DFT results

Calculations on InRh₂La in P4/mmm with DFT (r2SCAN) yield a unscreened plasma energy of free electrons of 3.05 eV, a least unscreened plasma energy over polarisations of 2.98 eV, a lowest plasmon of 12.26 eV, a plasmonic quality −ε1/ε2 at 633 nm of 0.10, a sunlight absorbed by an opaque piece of 44 % and a daylight through a 10 nm film of 29 %.

Calculations on AuSb₂ in Pa3̄ with DFT (r2SCAN) yield a unscreened plasma energy of free electrons of 4.87 eV, a lowest plasmon of 15.27 eV, a plasmonic quality −ε1/ε2 at 633 nm of 0.11, a sunlight absorbed by an opaque piece of 36 %, a daylight through a 10 nm film of 14 % and a mean interband ε2 from 800 to 2500 nm of 35.

Calculations on La3P2 in P-3m1 with r2SCAN+rVV10 yield a unscreened plasma energy of free electrons of 1.81 eV, a least unscreened plasma energy over polarisations of 1.37 eV, a lowest plasmon of 11.16 eV, a sunlight absorbed by an opaque piece of 61 %, a daylight through a 10 nm film of 58 % and a width of hyperbolic range of 0.00 eV.

With DFT (r2SCAN), we obtain for Zr3CoRu2 in P4/mmm a unscreened plasma energy of free electrons of 4.35 eV, a least unscreened plasma energy over polarisations of 4.13 eV, a lowest plasmon of 12.98 eV, a sunlight absorbed by an opaque piece of 46 %, a daylight through a 10 nm film of 21 % and a width of hyperbolic range of 0.00 eV.

With DFT (r2SCAN), we obtain for Au₂PtMg₄ in R3̄m a unscreened plasma energy of free electrons of 5.48 eV, a least unscreened plasma energy over polarisations of 4.57 eV, a lowest plasmon of 9.14 eV, a plasmonic quality −ε1/ε2 at 633 nm of 0.58, a sunlight absorbed by an opaque piece of 31 % and a daylight through a 10 nm film of 22 %.

Calculations on SnPt₄Ba₂As₃ in P4̄m2 with DFT (r2SCAN) yield a unscreened plasma energy of free electrons of 3.93 eV, a least unscreened plasma energy over polarisations of 2.48 eV, a lowest plasmon of 12.62 eV, a plasmonic quality −ε1/ε2 at 633 nm of 0.20, a sunlight absorbed by an opaque piece of 45 % and a daylight through a 10 nm film of 38 %.

With DFT (r2SCAN), we obtain for Au₃AgCu in C2/m a unscreened plasma energy of free electrons of 7.67 eV, a least unscreened plasma energy over polarisations of 7.48 eV, a plasmonic quality −ε1/ε2 at 633 nm of 1.4, a sunlight absorbed by an opaque piece of 22 %, a daylight through a 10 nm film of 42 % and a width of hyperbolic range of 0.00 eV.

With DFT (r2SCAN), we obtain for ordered Zr₀.₂₅Ti₀.₇₅ in Cmcm a unscreened plasma energy of free electrons of 3.54 eV, a least unscreened plasma energy over polarisations of 3.45 eV, a lowest plasmon of 9.39 eV, a sunlight absorbed by an opaque piece of 38 %, a daylight through a 10 nm film of 16 % and a width of hyperbolic range of 0.00 eV.

With DFT (r2SCAN), we obtain for Al₃Au₅Sr₂ in Ibam a unscreened plasma energy of free electrons of 3.97 eV, a least unscreened plasma energy over polarisations of 3.65 eV, a lowest plasmon of 8.65 eV, a plasmonic quality −ε1/ε2 at 633 nm of 0.93, a sunlight absorbed by an opaque piece of 27 % and a daylight through a 10 nm film of 32 %.

Calculations on GeTeSe in C2/m with r2SCAN+rVV10 yield a unscreened plasma energy of free electrons of 2.66 eV, a least unscreened plasma energy over polarisations of 1.75 eV, a lowest plasmon of 1.25 eV, a width of clear window above plasmon of 0.00 eV, a sunlight absorbed by an opaque piece of 67 % and a daylight through a 10 nm film of 46 %.

With DFT (r2SCAN), we obtain for ordered SrIn₁.₅Al₀.₅ in P3m1 a unscreened plasma energy of free electrons of 1.52 eV, a least unscreened plasma energy over polarisations of 1.08 eV, a lowest plasmon of 11.12 eV, a plasmonic quality −ε1/ε2 at 633 nm of 0.26, a sunlight absorbed by an opaque piece of 40 % and a daylight through a 10 nm film of 15 %.

With DFT (r2SCAN), we obtain for Ca3Mg4Zn4 in Immm a unscreened plasma energy of free electrons of 4.97 eV, a least unscreened plasma energy over polarisations of 4.02 eV, a lowest plasmon of 10.97 eV, a plasmonic quality −ε1/ε2 at 633 nm of 0.77, a sunlight absorbed by an opaque piece of 23 % and a daylight through a 10 nm film of 30 %.

With DFT (r2SCAN), we obtain for Pd₁₂La₄P in I4mm a unscreened plasma energy of free electrons of 2.97 eV, a lowest plasmon of 10.39 eV, a sunlight absorbed by an opaque piece of 51 %, a daylight through a 10 nm film of 27 %, a width of hyperbolic range of 0.00 eV and a mean interband ε2 from 800 to 2500 nm of 22.

Calculations on Cu₃Pt₃Sc₂ in Pmmm with DFT (r2SCAN) yield a unscreened plasma energy of free electrons of 4.22 eV, a least unscreened plasma energy over polarisations of 3.82 eV, a lowest plasmon of 12.68 eV, a sunlight absorbed by an opaque piece of 42 %, a daylight through a 10 nm film of 18 % and a width of hyperbolic range of 0.00 eV.

With DFT (r2SCAN), we obtain for Pt₉Zr₂Hf in P4/mmm a unscreened plasma energy of free electrons of 2.24 eV, a least unscreened plasma energy over polarisations of 2.17 eV, a lowest plasmon of 12.94 eV, a sunlight absorbed by an opaque piece of 44 %, a daylight through a 10 nm film of 14 % and a width of hyperbolic range of 0.00 eV.

Calculations on Pd₈Ge₂Si in C2/m with DFT (r2SCAN) yield a unscreened plasma energy of free electrons of 4.76 eV, a least unscreened plasma energy over polarisations of 3.75 eV, a lowest plasmon of 15.48 eV, a plasmonic quality −ε1/ε2 at 633 nm of 0.15, a sunlight absorbed by an opaque piece of 41 % and a daylight through a 10 nm film of 26 %.

With DFT (r2SCAN), we obtain for GaAg₅Sr₆ in Immm a unscreened plasma energy of free electrons of 3.93 eV, a least unscreened plasma energy over polarisations of 3.43 eV, a lowest plasmon of 7.12 eV, a plasmonic quality −ε1/ε2 at 633 nm of 0.24, a sunlight absorbed by an opaque piece of 37 % and a daylight through a 10 nm film of 46 %.

With DFT (r2SCAN), we obtain for GaPd₄Sc₂Ca in R3̄m a unscreened plasma energy of free electrons of 4.46 eV, a least unscreened plasma energy over polarisations of 4.39 eV, a lowest plasmon of 11.11 eV, a plasmonic quality −ε1/ε2 at 633 nm of 0.30, a sunlight absorbed by an opaque piece of 39 % and a daylight through a 10 nm film of 43 %.

With DFT (r2SCAN), we obtain for AlIrTi in P6₃/mmc a unscreened plasma energy of free electrons of 5.13 eV, a least unscreened plasma energy over polarisations of 4.87 eV, a lowest plasmon of 18.12 eV, a plasmonic quality −ε1/ε2 at 633 nm of 0.39, a sunlight absorbed by an opaque piece of 35 % and a daylight through a 10 nm film of 22 %.

Calculations on In₂Ag₃Hf₂ in C2/m with DFT (r2SCAN) yield a unscreened plasma energy of free electrons of 3.58 eV, a least unscreened plasma energy over polarisations of 3.23 eV, a lowest plasmon of 12.11 eV, a plasmonic quality −ε1/ε2 at 633 nm of 0.03, a sunlight absorbed by an opaque piece of 41 % and a daylight through a 10 nm film of 21 %.

Calculations on MnFeCo2 in P4/mmm with DFT (r2SCAN) yield a unscreened plasma energy of free electrons of 4.47 eV, a lowest plasmon of 7.48 eV, a sunlight absorbed by an opaque piece of 44 %, a daylight through a 10 nm film of 19 %, a width of hyperbolic range of 0.00 eV and a mean interband ε2 from 800 to 2500 nm of 27.

With DFT (r2SCAN), we obtain for Sn₄Ir₃RhCa₂ in P4̄m2 a unscreened plasma energy of free electrons of 3.59 eV, a least unscreened plasma energy over polarisations of 2.29 eV, a lowest plasmon of 13.94 eV, a plasmonic quality −ε1/ε2 at 633 nm of 0.44, a sunlight absorbed by an opaque piece of 39 % and a daylight through a 10 nm film of 32 %.

With DFT (r2SCAN), we obtain for NiSr₂As₃ in Fmmm a unscreened plasma energy of free electrons of 2.79 eV, a least unscreened plasma energy over polarisations of 1.22 eV, a lowest plasmon of 13.33 eV, a sunlight absorbed by an opaque piece of 57 %, a daylight through a 10 nm film of 29 % and a width of hyperbolic range of 0.00 eV.

Calculations on Au₇Cu₅Y in Imm2 with DFT (r2SCAN) yield a unscreened plasma energy of free electrons of 4.99 eV, a least unscreened plasma energy over polarisations of 4.41 eV, a plasmonic quality −ε1/ε2 at 633 nm of 1.0, a sunlight absorbed by an opaque piece of 28 %, a daylight through a 10 nm film of 35 % and a width of hyperbolic range of 0.00 eV.

Calculations on SnLi in P2/m with DFT (r2SCAN) yield a unscreened plasma energy of free electrons of 6.59 eV, a least unscreened plasma energy over polarisations of 4.44 eV, a lowest plasmon of 13.18 eV, a plasmonic quality −ε1/ε2 at 633 nm of 0.69, a sunlight absorbed by an opaque piece of 25 % and a daylight through a 10 nm film of 21 %.

Calculations on Al₂Ag₃Ca₂ in C2/m with DFT (r2SCAN) yield a unscreened plasma energy of free electrons of 4.10 eV, a least unscreened plasma energy over polarisations of 2.55 eV, a lowest plasmon of 9.40 eV, a plasmonic quality −ε1/ε2 at 633 nm of 0.80, a sunlight absorbed by an opaque piece of 33 % and a daylight through a 10 nm film of 38 %.

Calculations on RhLaSi₂ in R3̄m with DFT (r2SCAN) yield a unscreened plasma energy of free electrons of 3.77 eV, a least unscreened plasma energy over polarisations of 2.77 eV, a lowest plasmon of 15.48 eV, a sunlight absorbed by an opaque piece of 49 %, a daylight through a 10 nm film of 38 % and a width of hyperbolic range of 0.00 eV.

With DFT (r2SCAN), we obtain for SnPdGd in Pnma a unscreened plasma energy of free electrons of 2.79 eV, a least unscreened plasma energy over polarisations of 2.73 eV, a lowest plasmon of 13.87 eV, a sunlight absorbed by an opaque piece of 50 %, a daylight through a 10 nm film of 34 % and a width of hyperbolic range of 0.00 eV.

Calculations on SnEu₂S₄ in Pbam with r2SCAN+rVV10 yield a unscreened plasma energy of free electrons of 1.19 eV, a least unscreened plasma energy over polarisations of 0.95 eV, a lowest plasmon of 1.09 eV, a width of clear window above plasmon of 0.00 eV, a sunlight absorbed by an opaque piece of 76 % and a daylight through a 10 nm film of 72 %.

With r2SCAN+rVV10, we obtain for NiLa₄Te₃ in Cmmm a unscreened plasma energy of free electrons of 2.31 eV, a least unscreened plasma energy over polarisations of 1.48 eV, a lowest plasmon of 12.57 eV, a sunlight absorbed by an opaque piece of 62 %, a daylight through a 10 nm film of 52 % and a width of hyperbolic range of 0.00 eV.

Calculations on Au₄La₃Si₂ in C2/m with DFT (r2SCAN) yield a unscreened plasma energy of free electrons of 2.86 eV, a least unscreened plasma energy over polarisations of 2.03 eV, a lowest plasmon of 12.58 eV, a plasmonic quality −ε1/ε2 at 633 nm of 0.21, a sunlight absorbed by an opaque piece of 46 % and a daylight through a 10 nm film of 34 %.

With DFT (r2SCAN), we obtain for ScFe2Ga2C in P4/mmm a unscreened plasma energy of free electrons of 3.14 eV, a lowest plasmon of 16.50 eV, a sunlight absorbed by an opaque piece of 47 %, a daylight through a 10 nm film of 33 % and a mean interband ε2 from 800 to 2500 nm of 34.